| Compound | Symmetry | Case | Functional | Density of states within about 0.2 eV of the Fermi level [states/eV per atom] |
|---|---|---|---|---|
| dhcp aluminum | P63/mmc | (10-10) facet, 9.9 Å film | DFT (PBE) | 0.437 |